DFT results

Task: estimate the DFT (r2SCAN) result for CuGaSr2 [R3m].
Answer: width of the photon-energy range with indefinite permittivity 0.00 eV, chroma √(a*² + b*²) 5, lightness index L* 83, a* -1, CIELAB b* 5 and lowest plasma energy Ep over electric-field directions 3.24 eV

Task: estimate the DFT (r2SCAN) result for AlH4Th2 [I4/mcm].
Answer: width of the photon-energy range with indefinite permittivity 0.00 eV, chroma √(a*² + b*²) 6, lightness index L* 81.1, a* -2, CIELAB b* 6 and lowest plasma energy Ep over electric-field directions 2.96 eV